Formula  Case  Method  Remark  log10 of the reactive uptake coefficient at 250 °C
bare TiN(100)  reaction Cu(dmap)2 → Cu(dmap)* + dmap* (Cu(dmap)2 = bis(1-dimethylamino-2-propoxo)copper) at a full inhibitor layer of aniline (bound by aniline → C6H6N* + ½ H2; 4.5 per nm²), 1.78 nm² cell, gas at 10 Pa  transition-state theory on r²SCAN+rVV10  not checked against measurements; a surface atom is drawn up, over an unknown barrier; from a constrained structure, not a true saddle; with estimated vibrations  -45.2